- monoclinic HfO2, interstitial hydrogen, charge-state-specific ground-state geometry: HSE06 (remark: it may have changed its form; not checked against measurements) thermodynamic transition level ε(+1/-1) relative to the valence band maximum under -2% biaxial strain in the (001) plane 4.104 eV